Pt2Si (P31m), Re substituting for Pt (4-fold site), 1 in 18 by PET-OMat-S (machine-learned potential) → substitution energy E_sub 1.80 eV
CdI2-type SiS2 (P-3m1), Se substituting for S, 1 in 36 by r2SCAN+rVV10 → substitution energy E_sub 0.59 eV
Hf5TiSi6 (C2, No. 5) by r2SCAN meta-GGA → mean bond length at the Ti site for 7-fold coordination 2.709 Å, mean bond length at the Hf site for 7-fold coordination 2.740 Å
Hf3Si2 (P4/mbm, No. 127), gallium on the hafnium site (Ga_{Hf}) (4-fold site), 1/18 substitution by AM05 → DOS near EF (about ±0.4 eV) 0.577 states/eV per atom
Mg2YAg (F-43m, No. 216), (110) facet, 9.9-Å-thick slab by r2SCAN meta-GGA → surface energy σ 0.93 J m-2
NbMoS4 (Pmmn, No. 59), 2D slab, 2-layer by rev-vdW-DF2 → E_vac − EF 6.28 eV
K4ZnAsP (R3m), Rb substituting for K (next to 3 As, 6 K and 1 P), 1 in 16 by optB88-vdW (remark: doubtful: it includes the strain energy of another functional's geometry) → substitution energy E_sub 0.05 eV
YScPt2Ag2 (Pm, No. 6) by DFT-LDA → DOS near EF (about ±0.4 eV) 0.504 states/eV per atom